DFT results

Task: estimate the MS-B86bl result for the Hf_{V} defect (8-fold site) in V3Ru5 (space group Pbam) (1 in 12).
Answer: density of states within about 0.4 eV of the Fermi level 0.551 states/eV per atom

Q: What does PET-MAD-S 1.6 (machine-learned potential) give for Bi substituting for As (site 3 of 3) in Ga7P2As5 (space group I-4m2) (1 in 10)?
A: The substitution energy is 1.28 eV.

Q: What does GAM give for PdAsN (space group P213)?
A: The volume is 14.9 Å³/atom.

Q: What does DFT-PBEsol give for the neutral Va_{Zn} defect (site 3 of 6) in Zn6SSe2Te3 (space group Pm) (24-atom cell)?
A: The mean outward shift of the defect site's first shell of neighbours is -0.222 Å and the largest shift of a host atom is 0.314 Å.

Task: estimate the vdW-DF3-opt2 result for Cs2TiBr5I (space group I4mm).
Answer: calculated smallest direct gap 1.273 eV

Q: What does SOGGA give for a (110)-oriented surface of ZrTiC (space group C2/m) (12.2 Å film)?
A: The density of states within about 0.2 eV of the Fermi level is 0.784 states/eV per atom.

Task: estimate the r²SCAN+D3(BJ)+SOC result for NaSr3Sb2H (space group Immm) (remark: doubtful: it includes the strain energy of another functional's geometry).
Answer: formation energy -1.08 eV/atom

Q: What does MS0 give for LaRuPd2Al4 (space group R-3m)?
A: The density of states within about 0.4 eV of the Fermi level is 0.394 states/eV per atom.